Computed values

With r²SCAN, we obtain for Np-237 Mossbauer data on LiTlNpS3 [Cmcm, #63] an isomer shift (IS) at the Np site relative to NpAl2 of -3 mm/s. Calculations on Np-237 Mossbauer data on YZnNpO6 [P-31c, #163] with r²SCAN yield an isomer shift (IS) at the Np site relative to NpAl2 of -83 mm/s, a Np quadrupole coupling constant of 13.52 mm/s, an EFG Vzz (Np) of 6.91 ×10²¹ V/m² and an EFG asymmetry (Np) of 0.00. Calculations on Np-237 Mossbauer data on Cs3NpF6 [C2/m, #12] with r²SCAN yield an isomer shift (IS) at the Np site relative to NpAl2 of 34 mm/s. Calculations on Np-237 Mossbauer data on Na3Li2NpO6 [C2/m, #12] with r²SCAN yield an isomer shift (IS) at the Np site relative to NpAl2 of -84 mm/s, a Np quadrupole coupling constant of 28.38 mm/s, an EFG Vzz (Np) of 14.5 ×10²¹ V/m² and an EFG asymmetry (Np) of 0.48. With r²SCAN, we obtain for Np-237 Mossbauer data on Na2Cu2NpSe4 [C2/m, #12] an isomer shift (IS) at the Np site relative to NpAl2 of 4 mm/s. Calculations on Np-237 Mossbauer data on RbCoNpS3 [P2_1/m, #11] with r2SCAN+rVV10 yield an isomer shift (IS) at the Np site relative to NpAl2 of 6 mm/s. With r2SCAN+rVV10, we obtain for Np-237 Mossbauer data on CaAg2NpCl8 [P2/m, #10] an isomer shift (IS) at the Np site relative to NpAl2 of -3 mm/s. Calculations on Np-237 Mossbauer data on Na2AcNpO6 [P2_1/c, #14] with r²SCAN yield an isomer shift (IS) at the Np site relative to NpAl2 of -83 mm/s, a Np quadrupole coupling constant of 23.81 mm/s, an EFG Vzz (Np) of 12.2 ×10²¹ V/m² and an EFG asymmetry (Np) of 0.63.